{"formula": "Ta2O5", "sg": "Cmmm", "case": "(010) surface, 13.1 Å film", "xc": "revPBE", "ionization energy [eV]": 5.21}
{"formula": "BP", "sg": "P63/mmc", "case": "isolated sheet, layer count 3", "xc": "rev-vdW-DF2", "ionization energy [eV]": 5.33}
{"formula": "ZnSiPAs", "sg": "Cc", "case": "(010) slab, thickness t = 11.6 Å", "xc": "AM05", "remark": "doubtful: it includes the strain energy of another functional's geometry", "surface energy [J/m2]": 0.81}
{"formula": "Rb3TaO8", "sg": "I-42m", "xc": "DFT (r2SCAN)", "energy of formation [eV/atom]": -1.57}
{"formula": "Nb3WS4Se4", "sg": "Cm", "xc": "PBE+D3(BJ)", "mean distance from W to its 6 nearest neighbours [Å]": 2.508, "mean distance from Nb to its 6 nearest neighbours [Å]": 2.517}
{"formula": "MgCuAl2", "sg": "Cmcm", "case": "(001) surface, 14.2 Å film", "xc": "PBE+D3(BJ)", "density of states within about 0.2 eV of the Fermi level [states/eV per atom]": 0.373}
{"formula": "HfO2", "case": "thin film exposing the (001) face, approximately 8 Å thick, with Zr on the outermost Hf sites", "xc": "HSE06@PBE", "calculated smallest direct gap [eV]": 4.930}
{"formula": "Co4GeSi3", "sg": "R3", "case": "neutral Co vacancy (next to 6 Co, 1 Ge and 6 Si), 32-atom cell, from the pure elements", "xc": "DFT (PBEsol)", "remark": "doubtful: it includes the strain energy of another functional's geometry", "defect formation energy [eV]": 1.51}
{"formula": "γ-Si3N4", "sg": "Fd-3m", "case": "V(N)×, in the silicon-rich limit, using a cell of 28 atoms", "xc": "PET-OMat-S (machine-learned potential)", "defect formation energy [eV]": 2.33}
{"formula": "ordered TiSeS0.5Te0.5", "sg": "P3m1", "xc": "rev-vdW-DF2", "remark": "doubtful: it includes the strain energy of another functional's geometry", "energy of mixing from Ti2Se3Te and Ti2S3Te in the P3m1 structure [meV/atom]": 4.850}
{"formula": "ordered Si1.5Ge1.5N4", "sg": "C2", "xc": "DFT (PBEsol)", "mean electron mass [m_e]": 0.37}
{"formula": "AlGa2As3", "sg": "Cm", "xc": "DFT (PBEsol)", "volume [Å³/atom]": 22.7}
{"formula": "β-GaSe", "sg": "P63/mmc", "case": "isolated sheet, layer count 2", "experiment": "GaSe (phase not stated): electron affinity = 3.35 eV", "xc": "PBE+D3(BJ)", "electron affinity [eV]": 3.95}
{"formula": "Sc2BC2", "sg": "I4/mmm", "case": "N(i)×, -0.75% biaxial (001) strain, 25-atom supercell, elemental reference states", "xc": "DFT (PBEsol)", "defect formation energy [eV]": 0.16}
{"formula": "Zr3Te2S", "sg": "R32", "xc": "DFT (PBE)", "lattice constant a [Å]": 6.402, "lattice constant c [Å]": 11.27, "density [g/cm³]": 6.983, "mean distance to the nearest neighbour [Å]": 2.816, "shortest distance between two atoms [Å]": 2.795}
{"formula": "Ga6AlAs7", "sg": "Cm", "case": "V(As)× (site 6 of 7), 42-atom host supercell", "xc": "DFT (PBEsol)", "mean outward shift of the defect site's first shell of neighbours [Å]": -0.266, "largest shift of a host atom [Å]": 0.560}
{"formula": "Ba2ZrPbO6", "sg": "Fm-3m", "case": "Sr(Ba), 1 of 8 replaced", "xc": "PBE0@PBE", "calculated widest gap near the Fermi level [eV]": 4.713, "calculated gap between filled and empty levels [eV]": 4.713}
{"formula": "ordered Hf0.5Ti1.5N", "sg": "Amm2", "xc": "PET-OMAD-S (machine-learned potential)", "lowest optical phonon at the zone centre (negative if imaginary) [cm⁻¹]": 94.42}
{"formula": "LuLa", "sg": "P-6m2", "case": "(11-20) surface, 8.9 Å film", "xc": "DFT (PBEsol)", "work function [eV]": 2.96}
{"formula": "Hf2Ti2NbN5", "sg": "Imm2", "case": "(010) slab, thickness t = 4.4 Å", "xc": "DFT (r2SCAN)", "work function [eV]": 2.65}
{"formula": "ordered AlAs0.5Sb0.5", "sg": "P2", "xc": "DFT (PBEsol)", "lattice constant a [Å]": 5.935, "lattice constant b [Å]": 5.930, "lattice constant c [Å]": 9.327}
{"formula": "Hf2CN", "sg": "P-3m1", "xc": "DFT (LDA)", "volume [Å³/atom]": 11.6}
{"formula": "Ti2ZrCN2", "sg": "I4/mmm", "case": "(110) surface, 4.4 Å film", "xc": "DFT (PBEsol)", "density of states within about 0.2 eV of the Fermi level [states/eV per atom]": 0.494}
{"formula": "BAs", "sg": "P63/mmc", "case": "isolated sheet, layer count 2", "xc": "DFT (LDA)", "remark": "doubtful: differences from other cells or methods may come from unequal k-meshes, smearings or other settings", "cleavage energy [J/m2]": 0.15}
{"formula": "NaBiZrTiO6", "sg": "Cm", "xc": "LAK", "remark": "doubtful: it includes the strain energy of another functional's geometry", "energy of formation [eV/atom]": -2.71}
{"formula": "chalcopyrite-type ZnSiP2", "case": "(110) slab, thickness t = 13.4 Å", "xc": "PW91", "ionization energy [eV]": 5.60}
{"formula": "LiBaF3", "sg": "Pm-3m", "case": "neutral F vacancy, 40-atom cell, from the pure elements", "xc": "DFT (LDA)", "remark": "doubtful: it includes the strain energy of another functional's geometry", "defect formation energy [eV]": 7.32}
{"formula": "diamond-cubic Ge", "case": "(001) slab, film thickness: 8.5 Å, termination: H", "xc": "DFT (PBEsol)", "calculated band gap [eV]": 1.19}
{"formula": "Bi3SbSeTe5", "sg": "Cm", "case": "isolated sheet, layer count 2", "xc": "r2SCAN+rVV10", "mean electron mass [m_e]": 0.11}
{"formula": "B1 SrS", "experiment": "formation enthalpy = -472.4 kJ/mol (298 K)", "xc": "PET-OMAD-S+D3(BJ) (machine-learned potential)", "energy of formation [eV/atom]": -2.38}
{"formula": "Ni3Al4", "sg": "C2/m", "case": "(110) slab, thickness t = 3.6 Å", "xc": "DFT (PBEsol)", "density of states within about 0.2 eV of the Fermi level [states/eV per atom]": 0.634}
{"formula": "ordered PtGe0.5Si0.5", "sg": "Pmc21", "xc": "PET-OMat-S (machine-learned potential)", "volume [Å³/atom]": 16.1}